Simulation summary

SrY4Pt4 (C2/m, #12) by PET-OMAD-S (machine-learned potential) -> GH 25.11 GPa, E_VRH 66.51 GPa, highest zone-center phonon frequency of the computed cell 182.6 cm⁻¹, Poisson's ratio (Voigt–Reuss–Hill average) 0.324, vL (polycrystal) 3.258 km s⁻¹, S-wave velocity of the polycrystalline material 1.661 km s⁻¹
LiF2H (R-3m, #166), neutral fluorine vacancy, 32 atoms per supercell by r2SCAN -> mean outward displacement of first-shell atoms from the defect site -0.548 Å, displacement d_max of the most displaced host atom 0.548 Å
CuGaW2O8 (C2/c), Zn substituting for Ga, 1 in 4 by DD-RSH-CAM (remark: doubtful) -> calculated largest gap near EF 2.404 eV
Hg3Zn2Te5 (C2), (100) surface, 10.0 Å film by PBEsol -> valence band maximum below the vacuum level 5.3 eV
PdPt3Ge2 (Pmc2_1, #26), neutral platinum vacancy (site 1 of 3), 24-atom cell, chemical potentials of the pure elements by PET-MAD-S 1.6 (machine-learned potential) (remark: doubtful: it relaxed to a cell whose proportions differ from the given one's by over 8%) -> defect formation enthalpy ΔHf 0.7 eV
Hf3TaFe4 (P4/mmm, #123), (110) slab, film 4.3 angstroms in thickness by PBEsol -> E_vac − EF 4.1 eV
V2Te (P4/nmm, #129), bromine at the tellurium position, 1 in every 8 substituted by HSE06+D3(BJ) -> N(E) within ~0.4 eV of EF 0.515 states/eV per atom
ordered Sn0.5Ge0.5S0.5Se0.5 (P2_1/m, #11) by LDA (remark: doubtful: it includes the strain energy of another functional's geometry) -> formation energy per atom -0.4 eV atom⁻¹
Ru3CoAl4 (P4/mmm, #123) by optB86b-vdW -> N(E) within ~0.4 eV of EF 0.699 states/eV per atom
cotunnite-type calcium fluoride, zinc at the calcium position, 1 in every 8 substituted by HISS -> calculated largest gap near EF 9.724 eV, calculated occupied-unoccupied gap 9.724 eV [experiment: undoped CaF2 (Fm-3m): band gap 12.5 eV]
Ti2GaC MAX phase, nitrogen at the carbon position, 1 in every 8 substituted by HSE06 -> N(E) within ~0.4 eV of EF 0.256 states/eV per atom
Ag5Cu3 (R-3m, #166), palladium at the silver position (site 2 of 3), 1 in every 20 substituted by r2SCAN+SOC -> N(E) within ~0.4 eV of EF 0.267 states/eV per atom
K2HOBr (P2_1/m, #11), (100) slab, film 12.6 angstroms in thickness by WC (remark: doubtful: it includes the strain energy of another functional's geometry) -> surface energy per unit area 0.2 J/m²
WRh (P4/mmm, #123), (110) slab, film 9.7 angstroms in thickness by WC -> E_vac − EF 4.3 eV
ordered Hf1.5Ti1.5Ni2Zn (I4/mmm, #139) by PET-OMat-S (machine-learned potential) -> mean atomic volume 15 A^3/atom
K2CaSn2S4 (C2/m), (010) surface, 4.0 Å film by HSE06 -> mean nearest-neighbour distance 2.593 Å, film thickness (nucleus to nucleus) 4.484 Å, shortest nearest-neighbor distance 2.406 Å
Sc5CN4 (I4/m, #87), (001) slab, film 9.0 angstroms in thickness by HSE06 -> N(E) within ~0.2 eV of EF 0.374 states/eV per atom
Zr2RuGe2 (P4/mbm), (100) surface, 9.7 Å film by r2SCAN+D3(BJ) -> E_vac − EF 4.0 eV
Ag2BiO3 (Pc) by SevenNet-0 (machine-learned potential) -> formation energy per atom -0.6 eV atom⁻¹
Hf4Zr2FeAs2 (Amm2, #38) by vdW-DF-cx -> calculated E_gap 0.0 eV
CoPdSn2 (P-3m1, #164), (10-10) slab, film 6.8 angstroms in thickness by PBEsol -> mean nearest-neighbour distance 2.530 Å, film thickness (nucleus to nucleus) 5.154 Å, shortest nearest-neighbor distance 2.477 Å
CeCuOTe (P4/nmm, #129) by LDA -> net magnetization 0.2 Bohr magnetons per atom
Ta2CuAl5 (P4/mmm, #123), manganese at the copper position, 1 in every 4 substituted by r2SCAN+rVV10 -> substitution energy -0.4 eV
GaAl2B2N5 (Imm2, #44), (010) slab, film 7.1 angstroms in thickness by PBEsol -> calculated E_gap 1.7 eV